Simulation summary

compound & space group & case & functional & calculated minimum direct energy gap [eV] & expt. \\
\hline
alumina (Al$_2$O$_3$) & R3m & +2.4% biaxial strain in the (10-10) plane, other dimensions held & M06-SX & 6.195 & unstrained Al2O3 (α, R-3c): band gap = 8.8 eV (direct) \\